DFT results

Formula  Symmetry  System  Theory  Highest power factor over relaxation time (300 K) [×10¹⁰ W/(m K² s)]  Highest power factor over relaxation time (600 K) [×10¹⁰ W/(m K² s)]  Highest power factor over relaxation time (900 K) [×10¹⁰ W/(m K² s)]
CdC2O2N2H6I2  P-1, triclinic  holes  r2SCAN + SOC  20  27  30